P on Si's site near the interface of SiO2 on Si(001) (model 3), distance from interface 1 into the Si: 0.3 Å | DFT (r2SCAN) (remark: one site in one model; shallow levels aren't counted) | stable charge state at the Si VBM 1 e | q at E$_F$ = E$_{CBM}$ of Si 0.00 e